DFT results

Q: What does MS2 give for Br3 Ge2 I3 Sr1 (Cm) (remark: doubtful: it includes the strain energy of another functional's geometry)?
A: The formation energy referenced to the C2/m phases of SrGe₂Br₆ and SrGe₂I₆ is 1.871 meV atom⁻¹.

Q: What does LAK give for substitutional hydrogen on the oxygen site (3-fold site) in M-type lutetium tantalate (C2/c) (12.5% H substitution)?
A: The total spin moment per cell is 1 μ_B and the largest local magnetic moment (spin contribution) is 0.631 μ_B.

Task: estimate the TM result for a neutral Ag interstitial in Mg4Pt2Ag (R-3m) (28-atom cell, from the pure elements) (remark: doubtful: it includes the strain energy of another functional's geometry).
Answer: ΔEf -0.4 eV

Q: What does BEEF-vdW give for Co1 Cr1 Nb1 V1 (I4/mmm)?
A: The magnetic moment is 0.3 μB/atom.

Task: estimate the SevenNet-0 (machine-learned potential) result for Fe2 V3 (P4/mmm).
Answer: atomic volume 12 A^3/atom

Q: What does HSE06 hybrid DFT give for Li6 O8 Sb1 V1 (P2)?
A: The avg. distance from V to its 4 NNs is 1.792 Å and the avg. distance from Sb to its 4 NNs is 1.952 Å.

Q: What does PET-OMAD-S (machine-learned potential) give for Y3Zn2Ga (P4/mmm)?
A: The isotropic shear modulus μ (Hill approximation) is 32.45 GPa, the E_Hill is 82.83 GPa, the elastic stiffness coefficient c11 is 86.68 GPa, the elastic stiffness coefficient c12 is 47.60 GPa, the elastic stiffness coefficient c13 is 50.39 GPa and the elastic stiffness coefficient c33 is 85.47 GPa.

Q: What does HSE06 hybrid DFT give for the (110) surface of Co2ZnSi (P4/mmm) (7.6 Å film)?
A: The work function Φ is 4.6 eV.